Q: What does DD-PBE0 give for two H sitting in one O vacancy of amorphous In-Ga-Zn oxide having In:Ga:Zn = 4:1:1 (site average) (remark: a learned potential made the glass; not checked against measurements)?
A: The reaction energy per H for filling the vacancy from H2 gas (negative = favorable), charge state +2 when empty and 0 when filled, Fermi level at the CBM is 0.30 eV.

Task: estimate the HSE06 result for hydrogen substituting for oxygen (H_O) in a-InGaZnO4 at a low density of 4.75 g/cm³ (site average) (remark: a learned potential made the glass; not checked against measurements).
Answer: reaction energy per H for filling the vacancy from H2 gas (negative = favorable), charge state 0 when empty and +1 when filled, Fermi level at the CBM -0.03 eV and reaction energy per H for filling the vacancy from H2 gas (negative = favorable), charge state +2 when empty and +1 when filled, Fermi level at the CBM -1.00 eV

Q: What does HSE06 give for hydrogen-occupied oxygen vacancy (one H) in a-In-Ga-Zn-O, metal atomic ratio In:Ga:Zn = 5:1:3 (average, 3 sites, each with 3 In + 1 Zn around it) (remark: a learned potential made the glass; not checked against measurements)?
A: The reaction energy per H for filling the vacancy from H2 gas (negative = favorable), charge state +2 when empty and +1 when filled, Fermi level at the CBM is -0.22 eV.

Q: What does r2SCAN give for an O vacancy with one H inside, in amorphous GaZnO (cation ratio Ga:Zn = 1:1) (site average) (remark: a learned potential made the glass; not checked against measurements)?
A: The reaction energy per H for filling the vacancy from H2 gas (negative = favorable), charge state 0 when empty and +1 when filled, Fermi level at the CBM is -0.16 eV and the reaction energy per H for filling the vacancy from H2 gas (negative = favorable), charge state +2 when empty and +1 when filled, Fermi level at the CBM is -0.92 eV.

Task: estimate the HSE06 result for an O vacancy holding two H in amorphous In-Ga oxide (In:Ga = 1:1) (site average) (remark: a learned potential made the glass; not checked against measurements).
Answer: reaction energy per H for filling the vacancy from H2 gas (negative = favorable), charge state 0 when empty and 0 when filled, Fermi level at the CBM 0.07 eV and reaction energy per H for filling the vacancy from H2 gas (negative = favorable), charge state +2 when empty and 0 when filled, Fermi level at the CBM 0.03 eV

Task: estimate the HSE06 (relaxed in HSE06) result for an O vacancy with one H inside, in amorphous InGaO (cation ratio In:Ga = 1:5) (site average) (remark: a learned potential made the glass; not checked against measurements).
Answer: reaction energy per H for filling the vacancy from H2 gas (negative = favorable), charge state 0 when empty and +1 when filled, Fermi level at the CBM 0.02 eV and reaction energy per H for filling the vacancy from H2 gas (negative = favorable), charge state +2 when empty and +1 when filled, Fermi level at the CBM -0.96 eV

Task: estimate the r2SCAN result for an O vacancy holding two H in amorphous In-Ga-Zn oxide (In:Ga:Zn = 10:1:1) (mean over sites) (remark: a learned potential made the glass; not checked against measurements).
Answer: reaction energy per H for filling the vacancy from H2 gas (negative = favorable), charge state 0 when empty and 0 when filled, Fermi level at the CBM 0.26 eV and reaction energy per H for filling the vacancy from H2 gas (negative = favorable), charge state +2 when empty and 0 when filled, Fermi level at the CBM 0.65 eV